Task: estimate the r2SCAN+rVV10 result for Pm3̄m Ti₃InN (100)/Im3̄m Fe (100).
Answer: work of separation 4.89 J/m2, shortest film–substrate distance 2.02 Å and work function difference (Ti₃InN minus Fe) -0.21 eV

Task: estimate the r2SCAN+rVV10 result for P6₃/mmc Mo₂GaC (101̄0)/I4₁/amd Sn (100).
Answer: work of separation 1.40 J/m2, shortest film–substrate distance 2.46 Å and work function difference (Mo₂GaC minus Sn) 0.30 eV

Q: What does r2SCAN+rVV10 give for Pm-3m TiRe(110) on Pnma Ca2Ge(100) (remark: this method failed a lab check: work of separation)?
A: The work of separation is 1.81 J/m2.

Q: What does r2SCAN+rVV10 give for Pd(111) on LaOBr(001) (matlockite structure) (remark: this method failed a lab check: a work of adhesion's change between two substrates)?
A: The work of separation is 0.71 J/m2, the min(W_sep, 2γ_metal) is 0.71 J/m2 and the contact angle is 129 deg.

Task: estimate the r2SCAN+rVV10 result for P4₂/ncm AuBr (001)/I4/mmm Ca₄Sb₂O (001).
Answer: work of separation 0.30 J/m2, shortest film–substrate distance 3.18 Å and interface dipole potential step ΔV 0.28 eV

Task: estimate the r2SCAN+rVV10 result for Cmcm ScSi(001) on Pnma YAlO3(001) (remark: this method failed a lab check: work of separation).
Answer: work of separation 1.60 J/m2

Task: estimate the r2SCAN+rVV10 result for Cu₃Au (111)/SrO (110) (remark: this method failed a lab check: a work of adhesion's change between two substrates).
Answer: work of separation 1.27 J/m2, min(W_sep, 2γ_metal) 1.27 J/m2 and contact angle 103 deg

Task: estimate the r2SCAN+rVV10 result for R3̄m LiPb (112̄0)/Fd3̄m La₂Zr₂O₇ (110) (remark: this method failed a lab check: work of separation).
Answer: work of separation 0.58 J/m2

Task: estimate the r2SCAN+rVV10 result for CoAl (110)/TiSi (110).
Answer: work of separation 3.08 J/m2, min(W_sep, 2γ_metal) 3.08 J/m2, contact angle 81 deg and interface spacing 1.88 Å

Q: What does r2SCAN+rVV10 give for Fe (110)/VB (101)?
A: The work of separation is 4.62 J/m2, the min(W_sep, 2γ_metal) is 4.62 J/m2, the contact angle is 51 deg and the interface spacing is 1.54 Å.

Task: estimate the r2SCAN+rVV10 result for R32 Ni₃S₂ (011̄2)/I4/mmm Bi₂O₂Se (103) (remark: this method failed a lab check: work of separation).
Answer: work of separation 1.27 J/m2

Task: estimate the r2SCAN+rVV10 result for Pm-3m Sc3InN(100) on Ibam Ba2ZnBi2(010) (remark: this method failed a lab check: work of separation).
Answer: work of separation 0.94 J/m2

Q: What does r2SCAN+rVV10 give for I4mm Pb2ZrTiO6(110) [perovskite (100)] on I-4 ZnGa2Te4(100)?
A: The work of separation is 0.29 J/m2, the shortest film–substrate distance is 2.99 Å and the interface dipole potential step ΔV is 0.22 eV.

Task: estimate the r2SCAN+rVV10 result for P3̄m1 MgI₂ (011̄1)/Pnma SrCaSn (001).
Answer: work of separation 0.58 J/m2, shortest film–substrate distance 2.65 Å and interface dipole potential step ΔV 0.46 eV

Q: What does r2SCAN+rVV10 give for K (110)/Ti₂N (111)?
A: The work of separation is 0.77 J/m2, the min(W_sep, 2γ_metal) is 0.26 J/m2, the contact angle is 0 deg and the interface spacing is 2.91 Å.

Q: What does r2SCAN+rVV10 give for Fm3̄m Cu (110)/P2₁/m Nb₂Se₃ (101̄)?
A: The work of separation is 1.35 J/m2, the shortest film–substrate distance is 2.36 Å and the work function difference (Cu minus Nb₂Se₃) is -0.34 eV.

Task: estimate the r2SCAN+rVV10 result for P6₃mc CdSe (112̄0)/I4/mmm Ba₄Sb₂O (101).
Answer: work of separation 0.92 J/m2, shortest film–substrate distance 2.17 Å and interface dipole potential step ΔV 2.44 eV

Q: What does r2SCAN+rVV10 give for Pm3̄n V₃Sn (110)/P4₂/mnm TaO₂ (100)?
A: The work of separation is 3.18 J/m2, the shortest film–substrate distance is 1.96 Å and the work function difference (V₃Sn minus TaO₂) is -0.45 eV.

Q: What does r2SCAN+rVV10 give for P4̄m2 InGaAs₂ (112) [zincblende (110)]/P4̄3m Cu₃NbSe₄ (110)?
A: The work of separation is 0.71 J/m2, the shortest film–substrate distance is 2.49 Å and the interface dipole potential step ΔV is 0.31 eV.

Task: estimate the r2SCAN+rVV10 result for R3̄c Al₂O₃ (0001)/R3̄ Te₄O₉ (0001).
Answer: work of separation 1.03 J/m2, shortest film–substrate distance 1.80 Å and interface dipole potential step ΔV 0.24 eV

Task: estimate the r2SCAN+rVV10 result for Fd3̄m YRh₂ (100)/Fm3̄m LiCl (100) (remark: this method failed a lab check: work of separation).
Answer: work of separation 0.66 J/m2

Task: estimate the r2SCAN+rVV10 result for P4/mmm MnPt(101) on Pm-3m VIr3(111).
Answer: work of separation 4.73 J/m2, shortest film–substrate distance 2.65 Å and work function difference (MnPt minus VIr₃) -0.39 eV

Q: What does r2SCAN+rVV10 give for W (110)/ZnF₂ (100) (remark: the interface didn't stay intact; this method failed a lab check: a work of adhesion's change between two substrates)?
A: The work of separation is 1.72 J/m2, the min(W_sep, 2γ_metal) is 1.72 J/m2 and the contact angle is 124 deg.

Q: What does r2SCAN+rVV10 give for Im-3m Cr(100) on C2/c CaGa4O7(100) (remark: this method failed a lab check: work of separation)?
A: The work of separation is 2.49 J/m2.

Task: estimate the r2SCAN+rVV10 result for Pb (111)/W₂C (101).
Answer: work of separation 2.07 J/m2, min(W_sep, 2γ_metal) 0.93 J/m2, contact angle 0 deg and interface spacing 2.17 Å

Task: estimate the r2SCAN+rVV10 result for I4/mcm Zr₂Si (001)/I4/mmm MoSi₂ (001).
Answer: work of separation 4.25 J/m2, shortest film–substrate distance 2.58 Å and work function difference (Zr₂Si minus MoSi₂) -0.39 eV

Task: estimate the r2SCAN+rVV10 result for Pm3̄m YAg (100)/Cmcm ZrSi₂ (010).
Answer: work of separation 4.10 J/m2, shortest film–substrate distance 2.93 Å and work function difference (YAg minus ZrSi₂) -2.18 eV

Q: What does r2SCAN+rVV10 give for Cmcm LaRh (001)/P6₃mc AlN (101̄0) (remark: this method failed a lab check: work of separation)?
A: The work of separation is 2.13 J/m2.

Task: estimate the r2SCAN+rVV10 result for Fm-3m Pt(111) on Pmc21 AlInN2(010) [wurtzite (10-10)] (remark: this method failed a lab check: work of separation).
Answer: work of separation 2.77 J/m2

Q: What does r2SCAN+rVV10 give for Y (0001)/NbB (010)?
A: The work of separation is 3.32 J/m2, the min(W_sep, 2γ_metal) is 2.42 J/m2, the contact angle is 0 deg and the interface spacing is 2.25 Å.

Task: estimate the r2SCAN+rVV10 result for Pt (001)/ZnO (101̄0) (remark: this method failed a lab check: a work of adhesion's change between two substrates).
Answer: work of separation 2.04 J/m2, min(W_sep, 2γ_metal) 2.04 J/m2 and contact angle 101 deg

Task: estimate the r2SCAN+rVV10 result for I-4 ZnGa2Te4(100) on Fm-3m GeTe(100).
Answer: work of separation 0.30 J/m2, shortest film–substrate distance 2.67 Å and interface dipole potential step ΔV 0.95 eV